[r2SCAN] MgMo2O7 (space group P21): energy of formation = -2.28 eV/atom
[r2SCAN] Zr4Al3C6 (space group P-6m2): energy of formation = -0.63 eV/atom
[r2SCAN] ThFeH6 (space group R-3m): energy of formation = -0.42 eV/atom
[r2SCAN] ScNi5 (space group P6/mmm): energy of formation = -0.26 eV/atom
[r2SCAN] LuNiBC (space group P4/nmm): energy of formation = -0.64 eV/atom
[r2SCAN] Zn3(AsO4)2 (space group P21/c): energy of formation = -1.52 eV/atom
[r2SCAN] CaLa2PtGe2 (space group P21/m): energy of formation = -0.99 eV/atom
[r2SCAN] LuYO2S (space group P3m1): energy of formation = -3.48 eV/atom
[PBE] BaTh4Ir5 (space group Cmcm): energy of formation = -0.81 eV/atom
[rev-vdW-DF2] Ca2HgBr6 (space group Pnnm): energy of formation = -1.50 eV/atom
[r2SCAN] Ni2RhPt2 (space group P4mm): energy of formation = -0.09 eV/atom
[r2SCAN+rVV10] LiSO3Cl (space group C2/m): energy of formation = -1.60 eV/atom
[r2SCAN] Th2O2TeS (space group P4mm), no spin: energy of formation = -3.09 eV/atom
[r2SCAN+rVV10] NiSb2 (space group Pnnm): energy of formation = -0.21 eV/atom; vs observed: formation enthalpy = -74.1 kJ/mol (ε)
[r2SCAN] RaBaO2 (space group P-3m1): energy of formation = -2.64 eV/atom
[r2SCAN] Er4Ni2CdSn (space group I4/mcm): energy of formation = -0.55 eV/atom